DFT results

[r²SCAN] wurtzite AlN (P63mc), Mg on Al's site next to Zr on Al's site, charge 0: net atomic charge from Bader analysis for one N atom 1.3 Å from the center of the defect = -2.11 e, net atomic charge from Bader analysis for one N atom 2.0 Å from the center of the defect = -2.37 e, mean Bader charge on 2 N atoms at 2.7 Å from the defect centre = -2.20 e, mean Bader charge on 2 Al atoms at 2.7 Å from the defect centre = 2.40 e, mean Bader charge on 2 N atoms at 3.1 Å from the defect centre = -2.37 e, net atomic charge from Bader analysis for one Al atom 3.4 Å from the center of the defect = 2.40 e
[r2SCAN on r2SCAN+rVV10 geometries] clean (10-10) surface of GaN, surface N atom (bonded to 3 Ga, and to Sn of the adsorbate; 0.1 Å above the adsorbate-free surface's top heavy atom) beside intact adsorbed Sn(NMe2)4, surface coverage 1.01 nm⁻²: Bader charge on N in the ground state = -1.58 e, Bader charge on core-ionised N, counting the hole's positive charge = -1.34 e